Computed values

At the HSE06+D3(BJ) level, near-interface V_O, amorphous SiO$_{2}$ on 1L MoS$_{2}$ (7.5 Å into the amorphous SiO2 from interface 1, at a site bonded to 2 Si) (remark: one site in one model) shows a total spin magnetisation in charge state 0 of 0.00 μB and a shortest distance between Si atoms on opposite sides of the vacancy, charge state 0 of 2.43 angstrom.
According to transition-state theory on HSE06-D3(BJ)//r2SCAN+rVV10, the reaction O-H* + SiH2Me2 → O-SiHMe2* + H2 (first ligand exchange) on low-cristobalite SiO$_{2}$(101) carrying 4.9 single (Q³) SiOH groups per 100 Å² (1.63 nm² cell) (remark: r2SCAN+rVV10 missed its lab check on barriers) has a common logarithm of the reaction rate in s⁻¹ per open site under 1 Torr of reactant gas at 100 °C of -15.1, a common logarithm of the reaction rate in s⁻¹ per open site under 1 Torr of reactant gas at 200 °C of -11.6, a common logarithm of the reaction rate in s⁻¹ per open site under 1 Torr of reactant gas at 300 °C of -9.4, a common logarithm of the reaction rate in s⁻¹ per open site under 1 Torr of reactant gas at 400 °C of -7.7, a log_10 k(100 °C) for barrier crossing by the adsorbed reactant (k in s⁻¹) of -9.6 and a log_10 k(200 °C) for barrier crossing by the adsorbed reactant (k in s⁻¹) of -5.1.